Q: What does rev-vdW-DF2 give for Ni5AlSe2 (I4/mmm) (+2.25% biaxial strain in the (001) plane)?
A: The density of states within about 0.2 eV of the Fermi level is 0.607 states/eV per atom, the energy relative to the unstrained cell is 5.912 meV/atom and the mean in-plane stress, positive in tension is 2.829 GPa.

Q: What does HSE give for CuAlSSe (P1) (P1 order with 58% unlike pairs)?
A: The formation energy is -0.89 eV/atom.